First-principles data

At the DFT (PBE) level, SrAl2NbO6 [I-42m] (remark: doubtful: it includes the strain energy of another functional's geometry) shows a formation energy of -2.61 eV per atom.

At the r2SCAN meta-GGA level, rhombohedral Cu2SnMoTe6 [R3] (remark: doubtful: it includes the strain energy of another functional's geometry) shows a formation energy of -0.01 eV per atom.